First-principles data

When TiCu₂ (space group P6/mmm) is calculated with EAM (force field) (remark: without LO-TO splitting), the top zone-centre optical mode is 238 1/cm.
We ran r²SCAN on the (001) ZrTiO₄ surface (space group C2/m) (21.7 Å thick film) and found that its electron affinity χ is 3.4 eV.
When the (110) surface of ZrGeO4 (space group I41/amd) (7.1 Å film) is calculated with r2SCAN+rVV10, the surface energy σ is 1.5 J m⁻².
We ran LDA on Y6AsBi3Sb2 (space group C2) and found that its DOS within ~0.4 eV of EF is 0.180 states/eV per atom.
We ran DD-r2SCANH on a S-for-Cl substitution (S_Cl) in PbN₃Cl (space group P2₁/m) (site fraction 1/6) (remark: doubtful: the run may have ended in a false, metastable or unconverged electronic or spin state) and found that its calculated largest spacing between adjacent energy levels near the Fermi level is 3.484 eV and its calculated ε(lowest unoccupied) − ε(highest occupied) is 0.000 eV.
When V₅Ga₃ (space group Fmmm) is calculated with r2SCAN+SOC, the DOS within ~0.4 eV of EF is 0.609 states/eV per atom.
We ran PET-OMat-S (machine-learned potential) on Mg2Au3Bi (space group P4/mmm) and found that its B0 is 79 GPa.
We ran PBEsol on a neutral C vacancy (site 1 of 6) in Al4HfZr2C6 (space group R3m) (52-atom cell, from the pure elements) (remark: doubtful) and found that its E_form is 0.1 eV.
We ran r²SCAN on a vanadium-for-Nb substitution in NbB₂ (space group P-3m1) (site fraction 1/18) and found that its DOS within ~0.4 eV of EF is 0.342 states/eV per atom.
When a neutral Pd vacancy defect (Vac_Pd) (12-fold site) in Pd₅SnSi (space group P4/mmm) (vs. pure elements, 28 atoms/cell) is calculated with optB88-vdW (remark: doubtful: it includes the strain energy of another functional's geometry), the E_form is 0.8 eV.
When Br substituting for S (site 3 of 3) in a sheet of In2S3 (1 in 12) is calculated with HSE06 (remark: doubtful), the WF is 4.2 eV.
When Ti₂Ru₃Ni₂Al₃ (space group C2/m) is calculated with HSE06, the calculated energy gap is 0.0 eV.
When a neutral O interstitial defect (Oᵢ) in EuFe₄Al₈ (space group I4/mmm) (periodic cell with 26 atoms) is calculated with PBEsol, the DOS within ~0.4 eV of EF is 0.956 states/eV per atom, the spin polarization near the Fermi level is 18.50 %, the net spin magnetization integrated over the cell is 23.55 μ_B and the maximum local spin moment is 6.514 μ_B.
When Ta₃Ti₂VC₆ (space group P-1) is calculated with r2SCAN+SOC, the DOS within ~0.4 eV of EF is 0.345 states/eV per atom.
When Ba₃CaMg₂ (space group P4/mmm) is calculated with HSEsol, the DOS within ~0.4 eV of EF is 0.940 states/eV per atom.
When a S-for-Br substitution (S_Br) in BaH₂O₇Br₂ (space group C2/c) (site fraction 1/4) is calculated with HSE06, the lattice constant a is 12.95 angstrom, the cell parameter along the b axis is 8.087 angstrom, the lattice constant c is 9.050 angstrom, the mean distance between the dopant and its 3 nearest neighbours is 1.471 angstrom and the per-atom volume change ΔV/V0 is -0.584 %.
When In2GeS (space group I-42d) is calculated with HSE06, the calculated lowest direct band-gap energy E_dir is 0.605 eV.
When the (10-10) Os₂B₃ surface (space group P6₃/mmc) (5.1 Å thick film) is calculated with HSE06 (remark: doubtful: it includes the strain energy of another functional's geometry), the surface energy σ is 3.0 J m⁻².
When scheelite GdNbO₄ is calculated with r2SCAN+SOC, the magnetic moment is 1.2 Bohr magnetons per atom.
We ran HSE06 on the (10-10) Ti₃TaSn₂ surface (space group P-3m1) (4.0 Å thick film) and found that its DOS within ~0.2 eV of EF is 1.173 states/eV per atom.
When the (110) InGaAsSb surface (space group P4mm) (8.1 Å thick film) is calculated with TM, the DOS within ~0.2 eV of EF is 0.185 states/eV per atom.
We ran r²SCAN on Cu₂ZnSiS₃Te (space group Cm) (remark: doubtful) and found that its direction-averaged hole mass mh (harmonic mean) is 0.758 m₀.
We ran r²SCAN on the (010) Ga₂Al₂PSb₃ surface (space group Cm) (8.4 Å thick film) and found that its electron affinity χ is 4.0 eV.
We ran LDA on the (010) surface of Pd2In (space group Pnma) (10.4 Å film) (remark: doubtful: it includes the strain energy of another functional's geometry) and found that its surface energy σ is 1.6 J m⁻².
We ran BLYP on the (010) surface of Zr6N5O (space group C2/m) (14.5 Å film) and found that its DOS within ~0.2 eV of EF is 0.510 states/eV per atom.
When the (100) Ni₂CuAl surface (space group I-4m2) (5.3 Å thick film) is calculated with r²SCAN, the surface energy σ is 2.2 J m⁻².
When the (010) surface of Mg2Zn3SSe4 (space group Cm) (4.0 Å film) is calculated with PBEsol, the electron affinity χ is 3.3 eV.
We ran HSE06 on a neutral As vacancy (site 2 of 2) in Al4NAs3 (space group C2) (48-atom cell) and found that its DOS within ~0.4 eV of EF is 0.128 states/eV per atom.
When a Ge-for-Ga substitution (Ge_Ga) (5-fold site) in Ca₂CuGa₃Al₄ (space group C222) (site fraction 1/9) is calculated with r²SCAN, the lattice constant a is 5.946 angstrom, the cell parameter along the b axis is 5.938 angstrom, the lattice constant c is 10.91 angstrom, the mean distance between the dopant and its 5 nearest neighbours is 2.615 angstrom and the per-atom volume change ΔV/V0 is 0.153 %.
We ran HSEsol+SOC on a (100) surface slab of CaZn₂AlSi (t_film ≈ 12 Å, surface ∥ parent {100}_tet, Li replacing the outermost Ca) and found that its DOS within ~0.2 eV of EF is 0.196 states/eV per atom.
We ran N12 on the (110) W₃GeSi₅ surface (space group I4mm) (9.1 Å thick film) and found that its calculated energy gap is 0.0 eV.
We ran r²SCAN on a Ta-for-Nb substitution (Ta_Nb) in LaNb₂Al₄ (space group I4/mmm) (site fraction 1/8) and found that its DOS within ~0.4 eV of EF is 0.674 states/eV per atom.